Simulation summary

clean (10-10) surface of AlN, C atom (bonded to 3 H and C; one of 2 alike) of intact adsorbed Ru(EtCp)2, at a coverage of 0.59/nm²
functional: HSE06 ΔSCF on r2SCAN+rVV10 geometries
remark: its lab check passed, but had no case like this; partly dissociated, with a bond stretched by over 18%
core-level C 1s binding energy (from the vacuum level of the adsorbate-free surface, calibrated to one measured line): 290.29 eV

amorphous phase of In-Ga-Zn-O with 2:1:3 cation stoichiometry, O atom (bonded to 2 In and 1 Ga; 2.68 Å from the defect) at an O vacancy (charge +2; the missing O was bonded to 2 In and 2 Zn; nearest metals In at 2.3 Å, In at 2.6 Å, Zn at 2.7 Å, Zn at 3.0 Å and Zn at 3.1 Å)
functional: LAK on r2SCAN geometries
remark: such values missed their lab check; a learned potential made the glass
quadrupole coupling C_Q of ¹⁷O: 3.02 MHz

monolayer boron phosphide on a polar monolayer of CuInP2Se6, 2×2 on 1×1 cells, the polar layer strained to fit, the polar layer's dipole towards boron phosphide, which lies on its side with the Cu
functional: rev-vdW-DF2 with spin-orbit coupling
remark: not checked against measurements
computed band gap: 0.81 eV

O vacancy with added N near the amorphous SiO2/amorphous InGaZnO4 interface (model 2), in the amorphous InGaZnO4, 1.3 Å away from interface 2
functional: HISS
remark: one site in one model; a metastable level in HSE06; the defect moves or rebonds away from this site; includes a wider rearrangement of the stack; the same calculation in HSE06 missed its lab check
transition level above valence band of amorphous InGaZnO4 (+4/+3): 2.42 eV

surface reaction SiF_ads + H_ads → HF_ads + Si_ads on Ir(100)
functional: r2SCAN+rVV10//rev-vdW-DF2
remark: not checked against measurements
reaction energy (each species adsorbed separately): 2.42 eV

amorphous indium-zinc oxide (5:1 In:Zn), O atom (neighbours In at 2.05 Å (which has 4 O), In at 2.15 Å (5 O), In at 2.25 Å (5 O), In at 2.38 Å (6 O); 2.63 Å from the defect) at an O vacancy (charge +2; the missing O was bonded to 2 In and 2 Zn; nearest metals Zn at 2.3 Å, In at 2.4 Å, In at 2.4 Å, Zn at 2.7 Å and In at 3.8 Å), broadening width 1 eV, energies corrected to reproduce the experimental peak in ZnO
functional: LAK with a full core hole on r2SCAN geometries
remark: such values missed their lab check; a learned potential made the glass
onset of the O K-edge absorption (where the cross-section reaches 0.25 Mb): 530.96 eV
centroid of the O K-edge absorption (over 528 to 548 eV): 538.19 eV
peak energy of the O K-edge absorption (1st of 3 peaks): 532.9 eV
peak energy of the O K-edge absorption (2nd of 3 peaks): 538.2 eV
peak energy of the O K-edge absorption (3rd of 3 peaks): 540.8 eV

amorphous In-Ga oxide (In:Ga = 1:2), Ga atom (with a share of the trapped electrons; neighbours O at 1.89, 1.91 and 2.04 Å; nearest metal In at 2.59 Å; 2.1 Å from the defect) at an O vacancy (charge 0; the missing O was bonded to 3 In and 1 Ga; nearest metals In at 1.7 Å, Ga at 2.1 Å, In at 2.3 Å, In at 2.4 Å and Ga at 3.0 Å)
functional: r²SCAN
remark: a learned potential made the glass
gain of s electrons in the atom's sphere (relative to the same atom without the defect): 0.15

carbon (space group Fd-3m, no. 227), substitutional Cl dopant (Cl_C), net magnetization 3 μB (q = 0), 2 μB (q = -1)
functional: HSE06
remark: the spin is unsure; from an extrapolated curve; such barriers missed their lab check, and real ones can be far lower
classical capture barrier from the configuration-coordinate curves (electron capture at charge 0): 0.41 eV

gaseous NS, name: nitrogen monosulfide
functional: binary-encounter-Bethe (BEB) theory on G0W0 levels//ωB97X-D3(BJ)
remark: not checked against measurements
electron-impact ionization rate coefficient (Maxwellian electrons, kT = 2 eV): 1.3e-16 m³/s
electron-impact ionization rate coefficient (Maxwellian electrons, kT = 3 eV): 1e-15 m³/s
electron-impact ionization rate coefficient (Maxwellian electrons, kT = 5 eV): 6.5e-15 m³/s
electron-impact ionization rate coefficient (Maxwellian electrons, kT = 10 eV): 3.4e-14 m³/s

bare MgO(100), ligand transfer O* + BF3 → O-BF2* + F*, which hands F to a top Mg atom (originally bonded to 5 O), 1.41 nm² cell
functional: HSE06-D3(BJ)//r2SCAN+rVV10
remark: not checked against measurements; a lower path may exist; the saddle may be that of another motion
activation barrier (from the adsorbed state): 2.32 eV
transition-state energy (relative to the separated reactants): 0.03 eV
reverse barrier: 0.02 eV

clean (110) surface of GaAs, N atom (in FN; bonded to F, and to As and Ga of the surface) of reacted NF3 (split into FN (on As and Ga) and 2 × F (on Ga)), at a coverage of 0.74/nm²
functional: r2SCAN on r2SCAN+rVV10 geometries
remark: other products may be lower; less sure, as electrons probably drifted into a level that the hole pulls down
Bader charge of N (with the core hole, counting its charge): -0.60 e
adsorbate's gain of Bader electrons with the core hole (which overstates the charge transfer): 0.83

rock salt ZnO with Li on 16.7% of the cation sites and Y on 16.7% of the cation sites, stress-free, one quasi-random Zn32Li8Y8O48 cell
functional: r²SCAN
remark: not checked against measurements
lattice constant a: 4.370 Å

vanadium-doped SiGe (F-43m) with a dopant concentration of 7.3×10²⁰ atoms/cm³ (3.12% of the silicon replaced), ordered alloy supercell, periodic charge-neutral doping, pristine r2SCAN lattice constants, SOC not included
functional: TASK on r2SCAN geometries
remark: the same calculation in HSE06 missed its lab check
computed change in the band gap on doping (between the host-like band edges): 0.102 eV

V substituting for W in amorphous W36Si14N50, mean of the per-site values
functional: PBEsol on r2SCAN geometries
remark: not checked against measurements; a learned potential made the glass; sites were chosen for an easy hop of the host's atom
barrier to hop into a neighbouring W vacancy: 1.03 eV

molybdenum disilicide (space group I4/mmm, no. 139), cleavage through a sheet of N on Si sites in the (001) plane, C11b-type structure, N coverage 2.44 nm⁻² (1 per 4 in-plane primitive cells), neutral supercell, cut across a 1.33 Å interplanar gap, both faces Si-terminated
functional: RPBE on rescaled r2SCAN geometries
remark: not checked against measurements
change in the relaxed work of separation per N atom (its segregation energy from the crystal to the new surface, negative if it embrittles): -2.45 eV
relative change in the relaxed work of separation (from the pure crystal's): -21.6 %
relaxed work of separation (both faces together): 3.41 J/m²

cadmium-doped ZnO, hexagonal BN-like polymorph with planarity enforced, 8.33% cation-site doping, lattice-matched in plane to wurtzite (0001), biaxially strained by -3%, one SQS supercell (Zn44Cd4O48)
functional: HSE06 on r2SCAN+rVV10 geometries
remark: not checked against measurements
highest filled level relative to the wurtzite film's (aligned at the anions): -0.06 eV
lowest empty level relative to the wurtzite film's (aligned at the anions): -0.13 eV